Computed values

BiSbTe3 (R3m), sheet, 2 layers | PBEsol+D3(BJ) (remark: doubtful) | electron affinity: 4.30 eV
Cd4SeS3 (P-43m) | PBEsol | highest zone-centre vibration of the computed cell: 277.3 cm⁻¹ | energy of mixing from CdSe and CdS in the F-43m structure: 4.499 meV/atom
TiHf3Se8, ultrathin sheet | PBEsol | electron affinity: 5.26 eV
WGe2SiO8 (Immm), W_Ge[0], 24-atom cell, from the pure elements | PBE | formation energy: -0.03 eV
SnZrS4 (P2/m), ultrathin sheet, 2 layers | PBE+D3(BJ) | mean distance to the nearest neighbour: 2.554 Å | height between the outermost atoms: 8.747 Å | mean spacing of the layers: 5.794 Å
Cd2SSe (P3m1) | HSE06@PBE | computed smallest direct gap: 1.471 eV
WMo3S5Se3 (Cm), neutral S vacancy (site 2 of 5), 24-atom cell | PBE+D3(BJ) | mean outward shift of the defect site's first shell of neighbours: -0.027 Å | largest shift of a host atom: 0.048 Å
SnGeO4 (P21/c), (010) surface, 9.4 Å film | PBEsol | ionization potential: 7.84 eV
(100) Ga3As2P surface (I-4m2), 4.0 Å film | PBE0@PBE | computed band gap: 3.08 eV
Ge3Si3N8 (C2) | MACE-MPA-0 (machine-learned potential) | shear modulus (Hill average): 116.8 GPa | Young's modulus (Hill average): 295.6 GPa
LiC (Immm) | HSE06@PBE | computed smallest direct gap: 4.706 eV
Cd6SSe5 (Cm), neutral Se vacancy (site 2 of 5), 24-atom cell | PBE | mean outward shift of the defect site's first shell of neighbours: -0.146 Å | largest shift of a host atom: 0.870 Å